{"compound": "rutile TiO2 with 2 Ga_Ti and 1 V_O per 8-f.u. cell", "system": "pseudomorphic (110) film on IrO2, lowest-energy arrangement identified, space group P1, parent rutile axes, a ≤ b, single-domain constant-strain response at 0 K", "method": "LDA", "remark": "the same calculation in r2SCAN+rVV10 missed its lab check; for one orientation of the dopants; the cell is polar, so this may be a frozen ferroelectric's response; r2SCAN+rVV10 missed a lab check of how strain shifts anatase's soft mode; undoped rutile TiO2 comes out much too soft", "through-thickness polarization induced by a 1 MV/cm field (polarity with the stronger response) [μC cm⁻²]": 8.14, "out-of-plane energy storage density at 1 MV/cm (softer polarity) [J/cm³]": 4.47}
{"compound": "the aqueous cleavage of the Si-H bond of SiH3-H by HF", "system": "3 further explicit waters, etchant at 1 mol/L, associative path", "method": "r2SCAN-D4/SMD//B3LYP-D4", "remark": "this method missed its lab check", "Gibbs energy change ΔG for forming the prereaction complex from the separated reactants at 25 °C [kJ mol⁻¹]": 24.6, "Gibbs free energy of the intermediate (adduct) relative to the separated reactants at 25 °C [kJ mol⁻¹]": 76.7, "ΔG_PC relative to isolated reactants (T = 25 °C) [kJ mol⁻¹]": -42.1}
{"compound": "Si-terminated HfSi(210) (lattice constants b < c < a) with adsorbed SiBr2Cl2", "method": "optB88-vdW//rev-vdW-DF2", "remark": "the same calculation in rev-vdW-DF2 missed its lab check on binding energies", "harmonic-oscillator adsorption free energy at 10 Pa, 200 °C [eV]": 0.37, "harmonic-oscillator adsorption free energy at 10 Pa, 300 °C [eV]": 0.63, "harmonic-oscillator adsorption free energy at 10 Pa, 400 °C [eV]": 0.88}
{"compound": "neutral Ga atom interacting with a neutral Sr atom in vacuum", "system": "CM-frame energies, classical scattering off the repulsive wall of the lowest electronic state found", "method": "scalar-relativistic Hartree-Fock", "remark": "not checked against measurements", "σ_MT(E = 100 eV) [Å²]": 4.42, "σ_MT(E = 300 eV) [Å²]": 2.60, "σ_MT(E = 1000 eV) [Å²]": 1.41, "σ_MT(E = 3000 eV) [Å²]": 0.745}
{"compound": "electron-impact ion-pair formation from gas-phase PdCl2 giving PdCl⁺ and Cl⁻", "method": "CCSD(T)//ωB97X-D3(BJ)", "remark": "not checked against measurements", "thermochemical threshold at 0 K [eV]": 8.44}
{"compound": "Si substituting for Mo at the Σ3 (111)[1-10] symmetric tilt grain boundary in bcc Mo", "system": "one Si atom per 0.17 nm² of boundary, pulled along its normal at 0 K with the lateral lattice held, 30-site bicrystal 4.5 Å across at its narrowest with boundaries 14 Å apart, strain counted from the clean bicrystal's length", "method": "r2SCAN", "remark": "not fully relaxed", "radius of the largest cavity at a strain of 15%, from its centre to the nearest nucleus [Å]": 2.8, "largest lateral slip between neighbouring atoms (at 15% strain) [Å]": 0.4}
{"compound": "adsorbed N2O on hydroxylated alpha-Al2O3(0001), 15.3 bridging OH/nm²", "system": "molecularly adsorbed at 0.73 per nm²", "method": "r2SCAN+rVV10", "Q_Bader(adsorbate), net [e]": -0.01, "vacuum energy level shift on adsorption [eV]": 0.00}
{"compound": "elementary step RuHCl3* + * → RuCl3* + H* on RuAl(100) with Al termination", "method": "r2SCAN+rVV10//rev-vdW-DF2", "remark": "this method puts whole depositions too far uphill; a bond is so stretched that an adsorbate may be little more than its pieces", "reaction energy with each species adsorbed separately [eV]": 1.12}
{"compound": "monoclinic ZrO2", "space_group": "P21/c, no. 14", "system": "Ca replacing Zr, N↑ − N↓ equivalent to 1 μB at q = -1 and 0 μB at q = -2", "method": "r2SCAN + one-dimensional multiphonon theory with HSE06 coupling", "remark": "one charge is never the lowest (negative U); the host also self-traps holes; from an extrapolated curve; near or past the s-wave limit, so it only shows fast capture; such values missed their lab check badly, and real capture can be far faster", "direct MPE hole capture cross section at 300 K (initial charge -2) [cm²]": 1.5e-13}
{"compound": "a-InGaZnO (In:Ga:Zn = 3:1:1)", "system": "In atom (bonded to 5 O; 3.57 Å from the defect) at interstitial H (charge -1; as a hydroxyl; nearest metals In at 2.4 Å, In at 2.5 Å, In at 2.9 Å, Ga at 2.9 Å and Ga at 3.3 Å)", "method": "r2SCAN", "remark": "such values missed their lab check, which had only other elements; a learned potential made the glass; metals trap two of the electrons, and in HSE06 such forms are almost never as stable as charge +1", "C_Q (e²qQ/h) of ¹¹⁵In [MHz]": 148, "quadrupolar asymmetry parameter η_Q": 0.57}
{"compound": "CF2 adsorbed on Ru(0001) precovered with 3.9 C per nm²", "system": "1.02 nm² cell", "method": "rev-vdW-DF2", "remark": "this method missed its lab check on clean surfaces; the search may have missed a lower arrangement of the layer", "formation energy relative to HF(g), CH4(g) and H2(g) [eV]": 2.02, "adsorption energy relative to that on the clean surface (positive = destabilized) [eV]": 0.07}
{"compound": "gas-phase dissociative ionization e⁻ + Mo(NtBu)Cl → MoCl + NtBu⁺ (rearranged) + 2 e⁻", "method": "r2SCAN-D4//ωB97X-D3(BJ)", "remark": "not checked against measurements", "thermochemical threshold at 0 K [eV]": 10.46}